Calculated properties

crystal	system	method	remark	result
bare alpha-Al2O3 (0001)	C atom (bonded to H, 2 C and Zr) of intact adsorbed ZrCp(NMe2)3, θ = 0.73 nm⁻²	r2SCAN ΔSCF on r2SCAN+rVV10 geometries	not checked against measurements; partly dissociated, with a bond stretched by over 18%; at best metastable, as a reacted form is lower	core-level C 1s binding-energy shift (relative to C bonded to H, 2 C and Zr in gaseous ZrCp(NMe2)3) -0.48 eV; initial-state part of the C 1s shift (relative to C bonded to H, 2 C and Zr in gaseous ZrCp(NMe2)3) 0.40 eV; final-state (screening) part of the C 1s shift (relative to C bonded to H, 2 C and Zr in gaseous ZrCp(NMe2)3) -0.88 eV
clean Mo(110)	C atom (in C4H4S; bonded to H and 2 C, and to Mo of the surface; C-C 1.43 to 1.44 Å, C-surface Mo 2.25 Å) of reacted thiophene (rearranged), θ = 0.89 nm⁻²	PBEsol ΔSCF on r2SCAN+rVV10 geometries	not checked against measurements; other products may be lower	core-level C 1s binding-energy shift (relative to C bonded to H and 2 C in gaseous thiophene, after adding the adsorbate-free surface's work function) -1.41 eV